Simulation summary

PBEsol ΔSCF on r2SCAN+rVV10 geometries run on fluorinated monoclinic HfO2(-111) with a surface F density of 18.3 × 10¹⁴ cm⁻², surface Hf atom (bonded to 5 F and 3 O; 2.0 Å below the adsorbate-free surface's top heavy atom) beside intact adsorbed SiMe3(OMe), adsorbed at an areal density of 0.76/nm² (remark: its lab check passed, but had no case like this; the surface is metastable, as it has a lower form; a bond of the surface opens; less sure for a transition metal in a compound) finished: Hf 4f7/2 BE shift from the substrate signal = 0.73 eV